Simulation summary

Calculations on the reaction O-H* + WCl5 → O-WCl4* + HCl at a full inhibitor layer of acetic acid (bound by AcOH + OH* → C2H3O2* + H2O; 3.4 per nm²) on a-SiO₂ (4.1 OH/nm²) (in-plane cell area 1.45 nm²) with r2SCAN+rVV10 (remark: one patch of a glass that a learned potential made; the slab has a lower form) yield a Bader net atomic charge of the reacting O at the saddle point of -1.46 e, a Bader net atomic charge of the reacting H at the saddle point of 0.42 e, a Bader net atomic charge of the reacting W at the saddle point of 2.38 e and a Bader net atomic charge of the reacting Cl at the saddle point of -0.38 e.